First-principles data

MgZnGeO4 (space group Imma) was studied in r²SCAN, where its gap slope with pressure equals 31.9 meV/GPa, its theoretical gap slope with log volume equals -5.93 eV, its theoretical least direct gap slope with log volume equals -5.93 eV and its hydrostatic bulk modulus equals 186 GPa.
weberite-type Gd3TaO7 (space group C222_1) was studied in r²SCAN, where its gap slope with pressure equals -1.7 meV/GPa, its theoretical gap slope with log volume equals 0.23 eV, its log moment slope with log volume equals 0.03 and its hydrostatic bulk modulus equals 137 GPa.
LiSrBS3 (space group Pnma) was studied in r²SCAN, where its gap slope with pressure equals -20.9 meV/GPa, its theoretical gap slope with log volume equals 0.79 eV, its theoretical least direct gap slope with log volume equals 0.59 eV and its hydrostatic bulk modulus equals 37.9 GPa.
Within r²SCAN, Ba3ZnSb2O9 (space group P-3m1) is found to have a gap slope with pressure of 58.4 meV/GPa, a theoretical gap slope with log volume of -8.16 eV, a theoretical least direct gap slope with log volume of -8.01 eV and a hydrostatic bulk modulus of 140 GPa.
Within r²SCAN+U, CaCrB3O7 (space group Cmme) is found to have a gap slope with pressure of 19.9 meV/GPa, a theoretical gap slope with log volume of -3.82 eV, a theoretical least direct gap slope with log volume of -4.10 eV, a log moment slope with log volume of 0.12 and a hydrostatic bulk modulus of 192 GPa.
CoGaRhO4 (space group P4_122) was studied in r²SCAN+U, where its gap slope with pressure equals 6.5 meV/GPa, its theoretical gap slope with log volume equals -1.29 eV, its theoretical least direct gap slope with log volume equals -1.75 eV, its log moment slope with log volume equals 0.06 and its hydrostatic bulk modulus equals 198 GPa.
Co(BrO4)2·6H2O (space group P-3m1) was studied in r²SCAN+rVV10, where its gap slope with pressure equals -86.0 meV/GPa, its theoretical gap slope with log volume equals 1.46 eV, its theoretical least direct gap slope with log volume equals 1.47 eV, its log moment slope with log volume equals -0.01 and its hydrostatic bulk modulus equals 16.9 GPa.
BiHfTaO6 (space group P-31c) was studied in r²SCAN, where its gap slope with pressure equals -26.3 meV/GPa, its theoretical gap slope with log volume equals 3.65 eV and its hydrostatic bulk modulus equals 139 GPa.
Within r²SCAN, Na3LiTeO5 (space group P-1) is found to have a gap slope with pressure of 50.3 meV/GPa, a theoretical gap slope with log volume of -2.93 eV and a hydrostatic bulk modulus of 58.2 GPa.
Within r²SCAN+rVV10, W3MoSe4S4 (space group P3m1) is found to have a gap slope with pressure of -20.4 meV/GPa, a theoretical gap slope with log volume of 0.82 eV, a theoretical least direct gap slope with log volume of -1.54 eV and a hydrostatic bulk modulus of 40.3 GPa.
SrSbO2F (space group P2_1/m) was studied in r²SCAN, where its gap slope with pressure equals -161 meV/GPa, its theoretical gap slope with log volume equals 4.87 eV, its theoretical least direct gap slope with log volume equals -0.17 eV and its hydrostatic bulk modulus equals 30.3 GPa.
Within r²SCAN+rVV10, KNaPb2Cl6 (space group R3) is found to have a gap slope with pressure of 77.4 meV/GPa, a theoretical gap slope with log volume of -1.77 eV, a theoretical least direct gap slope with log volume of -3.06 eV and a hydrostatic bulk modulus of 22.8 GPa.
Within r²SCAN, Sr3AgBiO6 (space group R-3c) is found to have a gap slope with pressure of 18.2 meV/GPa, a theoretical gap slope with log volume of -1.64 eV, a theoretical least direct gap slope with log volume of -2.46 eV and a hydrostatic bulk modulus of 90.6 GPa.
Na2PbI4 (space group Cmmm) was studied in r²SCAN+rVV10, where its gap slope with pressure equals -36.8 meV/GPa, its theoretical gap slope with log volume equals 0.53 eV, its theoretical least direct gap slope with log volume equals 0.82 eV and its hydrostatic bulk modulus equals 14.5 GPa.
barium tetrachloroaluminate (BaAl2Cl8) (space group P2/c) was studied in r²SCAN+rVV10, where its gap slope with pressure equals 34.9 meV/GPa, its theoretical gap slope with log volume equals -0.38 eV and its hydrostatic bulk modulus equals 10.8 GPa.
pyrochlore Cd2Ru2O7 was studied in r²SCAN, where its gap slope with pressure equals -6.1 meV/GPa, its theoretical gap slope with log volume equals 1.10 eV, its theoretical least direct gap slope with log volume equals 1.38 eV, its log moment slope with log volume equals 0.20 and its hydrostatic bulk modulus equals 181 GPa.
europium oxyfluoride (EuOF) (space group R-3m) was studied in r²SCAN, where its gap slope with pressure equals 6.3 meV/GPa, its theoretical gap slope with log volume equals -0.81 eV, its theoretical least direct gap slope with log volume equals -0.81 eV, its log moment slope with log volume equals 0.13 and its hydrostatic bulk modulus equals 129 GPa.
Within r²SCAN, CuPd2O5 (space group C2/c) is found to have a gap slope with pressure of 5.2 meV/GPa, a theoretical gap slope with log volume of -0.95 eV, a theoretical least direct gap slope with log volume of -0.96 eV, a log moment slope with log volume of 0.17 and a hydrostatic bulk modulus of 183 GPa.
Within r²SCAN+rVV10, V4S9Br4 (space group P4/nmm) is found to have a gap slope with pressure of 5.7 meV/GPa, a theoretical gap slope with log volume of -0.10 eV, a theoretical least direct gap slope with log volume of -0.10 eV, a log moment slope with log volume of 0.38 and a hydrostatic bulk modulus of 16.9 GPa.
Within r²SCAN+rVV10, Rb2MnP2S6 (space group P2_1/c) is found to have a gap slope with pressure of -67.6 meV/GPa, a theoretical gap slope with log volume of 1.40 eV, a theoretical least direct gap slope with log volume of 1.15 eV, a log moment slope with log volume of 0.03 and a hydrostatic bulk modulus of 20.8 GPa.
Within r²SCAN+rVV10, C10H8CoN2O6V2 (space group P-1) is found to have a gap slope with pressure of -28.6 meV/GPa, a theoretical gap slope with log volume of 0.58 eV, a theoretical least direct gap slope with log volume of 0.09 eV, a log moment slope with log volume of 0.01 and a hydrostatic bulk modulus of 20.4 GPa.
Within r²SCAN+rVV10, C6H13NO4 (space group P2/c) is found to have a gap slope with pressure of -48.6 meV/GPa, a theoretical gap slope with log volume of 0.54 eV, a theoretical least direct gap slope with log volume of 0.56 eV and a hydrostatic bulk modulus of 11.0 GPa.
Ba2YAg5S6 (space group C2/m) was studied in r²SCAN, where its gap slope with pressure equals -38.1 meV/GPa, its theoretical gap slope with log volume equals 2.16 eV and its hydrostatic bulk modulus equals 56.7 GPa.
BiB4O6(OH)3 (space group P-1) was studied in r²SCAN+rVV10, where its gap slope with pressure equals 49.1 meV/GPa, its theoretical gap slope with log volume equals -1.79 eV, its theoretical least direct gap slope with log volume equals -2.03 eV and its hydrostatic bulk modulus equals 36.5 GPa.
CaLaGa3S7 (space group P21) was studied in r²SCAN, where its gap slope with pressure equals 0.9 meV/GPa, its theoretical gap slope with log volume equals -0.05 eV, its theoretical least direct gap slope with log volume equals -0.05 eV and its hydrostatic bulk modulus equals 52.5 GPa.
Ga(NO2)(NO3)4 (space group I-4) was studied in r²SCAN+rVV10, where its gap slope with pressure equals 166 meV/GPa, its theoretical gap slope with log volume equals -2.53 eV, its theoretical least direct gap slope with log volume equals -2.58 eV and its hydrostatic bulk modulus equals 15.2 GPa.
Within r²SCAN, SrCuAlS3 (space group P2_1/m) is found to have a gap slope with pressure of -4.4 meV/GPa, a theoretical gap slope with log volume of 0.29 eV, a theoretical least direct gap slope with log volume of 0.29 eV and a hydrostatic bulk modulus of 64.6 GPa.
Within r²SCAN+U, NiAl2TeO6 (space group C2/c) is found to have a gap slope with pressure of 16.8 meV/GPa, a theoretical gap slope with log volume of -2.00 eV, a theoretical least direct gap slope with log volume of -2.66 eV, a log moment slope with log volume of -0.02 and a hydrostatic bulk modulus of 119 GPa.
Na2S4O6·2H2O (space group C2) was studied in r²SCAN, where its gap slope with pressure equals -168 meV/GPa, its theoretical gap slope with log volume equals 2.75 eV, its theoretical least direct gap slope with log volume equals 2.74 eV and its hydrostatic bulk modulus equals 16.4 GPa.
stannous sulfate (SnSO4) (space group P-1) was studied in r²SCAN+rVV10, where its gap slope with pressure equals -146 meV/GPa, its theoretical gap slope with log volume equals 3.89 eV, its theoretical least direct gap slope with log volume equals 3.48 eV and its hydrostatic bulk modulus equals 26.7 GPa.
CaCoN (space group P4_2/mmc) was studied in r²SCAN, where its gap slope with pressure equals -30.8 meV/GPa, its theoretical gap slope with log volume equals 3.22 eV, its theoretical least direct gap slope with log volume equals 3.22 eV, its log moment slope with log volume equals 0.65 and its hydrostatic bulk modulus equals 105 GPa.
NbV2Al (space group Fm-3m) was studied in r²SCAN, where its gap slope with pressure equals -6.1 meV/GPa, its theoretical gap slope with log volume equals 0.88 eV, its theoretical least direct gap slope with log volume equals 0.88 eV, its log moment slope with log volume equals 1.05 and its hydrostatic bulk modulus equals 144 GPa.